First-principles data

| crystal | space group | theory | remark | result |
|---|---|---|---|---|
| AgZn3InS5 | P1 | r²SCAN | signs depend on the cell's orientation | Pockels tensor component r43 -0.10 pm/V; Pockels tensor component r12 -0.05 pm/V; Pockels tensor component r61 -0.03 pm/V; Pockels tensor component r41 -0.02 pm/V; Pockels tensor component r63 -0.01 pm/V; Pockels tensor component r52 0.01 pm/V |
| Ga2Te2Se | Cc | r2SCAN and r2SCAN+rVV10 | signs depend on the cell's orientation | Pockels tensor component r33 9.01 pm/V; Pockels tensor component r13 -3.31 pm/V; Pockels tensor component r11 2.08 pm/V; Pockels tensor component r51 -1.81 pm/V; Pockels tensor component r23 -1.68 pm/V; Pockels tensor component r42 -1.01 pm/V |
| IrTaO4 | I41md | r²SCAN | signs depend on the cell's orientation | Pockels tensor component r33 -2.76 pm/V; Pockels tensor component r51 -2.33 pm/V; Pockels tensor component r13 1.98 pm/V |
| YInSeS | P-6m2 | r2SCAN and r2SCAN+rVV10 | signs depend on the cell's orientation | Pockels tensor component r22 -1.04 pm/V |
| SrCa2WO6 | R3 | r²SCAN | signs depend on the cell's orientation | Pockels tensor component r33 -5.37 pm/V; Pockels tensor component r13 -2.25 pm/V; Pockels tensor component r51 -1.37 pm/V; Pockels tensor component r22 1.25 pm/V; Pockels tensor component r11 0.21 pm/V; Pockels tensor component r41 0.04 pm/V |
| ordered CdTe0.5S0.5 | I-42d | r2SCAN and r2SCAN+rVV10 | signs depend on the cell's orientation | Pockels tensor component r41 4.13 pm/V; Pockels tensor component r63 4.07 pm/V |
| LaTa7O19 | P-6c2 | r²SCAN | signs depend on the cell's orientation | Pockels tensor component r22 -0.39 pm/V |
| Cu2InAlSeS3 | P1 | r²SCAN | signs depend on the cell's orientation | Pockels tensor component r12 0.31 pm/V; Pockels tensor component r11 0.30 pm/V; Pockels tensor component r53 0.17 pm/V; Pockels tensor component r31 0.12 pm/V; Pockels tensor component r62 0.11 pm/V; Pockels tensor component r21 -0.01 pm/V |
| Ag2CdSiTe3S | Cm | r2SCAN and r2SCAN+rVV10 | signs depend on the cell's orientation | Pockels tensor component r53 2.51 pm/V; Pockels tensor component r33 -0.74 pm/V; Pockels tensor component r62 0.56 pm/V; Pockels tensor component r21 0.28 pm/V |
| Mg2ZnMoN4 | I-42m | r²SCAN | signs depend on the cell's orientation | Pockels tensor component r41 1.90 pm/V; Pockels tensor component r63 1.24 pm/V |
| cubic BP | - | r²SCAN | signs depend on the cell's orientation | Pockels tensor component r41 0.37 pm/V |
| BaHgS2 | Pmc2_1 | r2SCAN and r2SCAN+rVV10 | signs depend on the cell's orientation | Pockels tensor component r51 4.78 pm/V; Pockels tensor component r13 4.30 pm/V; Pockels tensor component r23 0.91 pm/V; Pockels tensor component r33 0.80 pm/V; Pockels tensor component r42 0.24 pm/V |
| ordered Hf0.75Zr0.25O2 | P1 | r²SCAN | signs depend on the cell's orientation | Pockels tensor component r62 0.12 pm/V; Pockels tensor component r31 -0.10 pm/V; Pockels tensor component r52 -0.08 pm/V; Pockels tensor component r23 -0.03 pm/V; Pockels tensor component r42 -0.02 pm/V; Pockels tensor component r53 0.01 pm/V |
| LiTcO4·3H2O | P6_3mc | r2SCAN and r2SCAN+rVV10 | signs depend on the cell's orientation | Pockels tensor component r13 -0.82 pm/V; Pockels tensor component r33 0.39 pm/V; Pockels tensor component r51 -0.29 pm/V |
| Pb2Sb2O7 | Ima2 | r²SCAN | signs depend on the cell's orientation | Pockels tensor component r23 2.11 pm/V; Pockels tensor component r33 1.54 pm/V; Pockels tensor component r42 0.95 pm/V; Pockels tensor component r13 0.40 pm/V; Pockels tensor component r51 0.21 pm/V |
| Li6Si2O7 | P-42_1m | r²SCAN | signs depend on the cell's orientation | Pockels tensor component r41 -0.10 pm/V; Pockels tensor component r63 -0.07 pm/V |